First-principles data

cubic potassium metatantalate, +3% strain along [110], no Poisson relaxation by HSE06@PBE => calculated VBM–CBM gap 3.8 eV; vs lab value: KTaO3 (Pm-3m): band gap = 3.6 eV (n-type)
VS2, sheet by HSE06 => calculated VBM–CBM gap 1.0 eV
AgSbF4 (Cmmm) by PBE => calculated VBM–CBM gap 1.3 eV
MgNi4S8 (R-3m) by LDA => calculated VBM–CBM gap 0.0 eV